1. baddeleyite-type HfO2, V_O center, charge -1, spin 1/2, on the O site with 4 Hf at a mean 2.20 Å, about C1 symmetry, nucleus: Hf with 6 O at 2.02 to 2.29 Å, 3.27 Å from the atom with the most spin: PBEsol on HSE06 geometries (remark: hardly checked against measurements for such a metal; the orbital term is left out, and may be large; the isotropic part lacks core polarization) ¹⁷⁷Hf isotropic hyperfine parameter a_iso 4.77 MHz, ¹⁷⁷Hf anisotropic hyperfine parameter b (A∥ = a + 2b) 3.51 MHz